MACE-MPA-0+D3(BJ) (machine-learned potential) predicts that Be2HgZnTeSe3 [No. 8] has a maximum zone-centre vibrational frequency of the computational cell of 515.9 cm-1 and a formation energy referenced to the P3m1 phases of Be2HgZnTe4 and Be2HgZnSe4 of 33.52 meV per atom. MACE-MPA-0 (machine-learned potential) gives ZrNbO4F [No. 12] a maximum zone-centre vibrational frequency of the computational cell of 918.8 cm-1. MACE-MPA-0 (machine-learned potential) predicts that La2Ni3PdAu3 [No. 8] has a maximum zone-centre vibrational frequency of the computational cell of 176.4 cm-1. MACE-MPA-0 (machine-learned potential) predicts that Fe4GaSn2Ge [No. 107] has a maximum zone-centre vibrational frequency of the computational cell of 215.9 cm-1 and a formation energy referenced to the P4/mmm phases of Fe4Ga3Ge and Fe4Sn3Ge of 11.51 meV per atom. PBEsol predicts that Sr3EuMg4Bi8 [No. 38] has a maximum zone-centre vibrational frequency of the computational cell of 265.9 cm-1, a maximum atom-resolved spin moment of 6.843 μ_B and a formation energy referenced to the I4/mmm phases of EuMgBi2 and SrMgBi2 of 1.906 meV per atom. LDA predicts that Ge [No. 139] has a maximum zone-centre vibrational frequency of the computational cell of 299.2 cm-1. PET-MAD-S 1.6 (machine-learned potential) predicts that NaLi3Ca4Tl4Sn4 [P-43m] has a maximum zone-centre vibrational frequency of the computational cell of 233.0 cm-1 and a formation energy referenced to the F-43m phases of NaCaTlSn and LiCaTlSn of -0.017 meV per atom. PET-MAD-S 1.6 (machine-learned potential) gives ordered Ba0.5Ca0.5Pb2 [No. 62] a maximum zone-centre vibrational frequency of the computational cell of 178.5 cm-1. PBEsol gives Na4Br3Cl [Pm-3m] (remark: doubtful) a maximum zone-centre vibrational frequency of the computational cell of 165.1 cm-1. MACE-MPA-0 (machine-learned potential) predicts that Pb4Sn2S2Te3Se [Amm2] has a maximum zone-centre vibrational frequency of the computational cell of 205.5 cm-1. MACE-MPA-0 (machine-learned potential) gives Cs2LiAgBr2Cl2 [No. 25] a maximum zone-centre vibrational frequency of the computational cell of 309.3 cm-1. r²SCAN gives Pb6S2Te3Se [No. 8] a maximum zone-centre vibrational frequency of the computational cell of 186.4 cm-1 and a formation energy referenced to the P-3m1 phases of Pb3STe2 and Pb3SSe2 of 5.536 meV per atom. r2SCAN+D3(BJ)-ATM gives LaLuGa2O6 [No. 155] a maximum zone-centre vibrational frequency of the computational cell of 730.8 cm-1. MEAM (force field) gives MnFe5 [No. 191] a maximum zone-centre vibrational frequency of the computational cell of 267.3 cm-1. SevenNet-0 (machine-learned potential) gives Rb2Au6SnSi [No. 160] a maximum zone-centre vibrational frequency of the computational cell of 255.0 cm-1. rigid-ion Morse (force field) predicts that SnSi3O8 [P3] has a maximum zone-centre vibrational frequency of the computational cell of 1082 cm-1. SevenNet-0 (machine-learned potential) gives BaSrSnO4 [No. 63] a maximum zone-centre vibrational frequency of the computational cell of 703.6 cm-1 and a formation energy referenced to the I4/mmm phases of Ba2SnO4 and Sr2SnO4 of 15.37 meV per atom. MACE-MPA-0 (machine-learned potential) predicts that La4Lu2IrTe2 [Amm2] has a maximum zone-centre vibrational frequency of the computational cell of 134.5 cm-1. SevenNet-0 (machine-learned potential) predicts that a sheet of UWO4F4 has a maximum zone-centre vibrational frequency of the computational cell of 1029 cm-1. PBEsol predicts that Ga2SiO5 [No. 63] has a maximum zone-centre vibrational frequency of the computational cell of 910.5 cm-1. MACE-MPA-0 (machine-learned potential) gives ordered Ta0.5Nb1.5Ru3 [No. 38] a maximum zone-centre vibrational frequency of the computational cell of 227.5 cm-1 and a formation energy referenced to the I4/mmm phases of Ta2Ru3 and Nb2Ru3 of -5.579 meV per atom. PET-OMAD-S (machine-learned potential) predicts that Bi3As5Se12 [No. 6] has a maximum zone-centre vibrational frequency of the computational cell of 244.6 cm-1. PBEsol predicts that K2I3Br [C2/m] has a maximum zone-centre vibrational frequency of the computational cell of 175.2 cm-1 and a formation energy referenced to the C2/m phases of KBr2 and KI2 of 49.13 meV per atom. SevenNet-l3i5 (machine-learned potential) predicts that ScAg3P2O8 [No. 12] has a maximum zone-centre vibrational frequency of the computational cell of 1058 cm-1.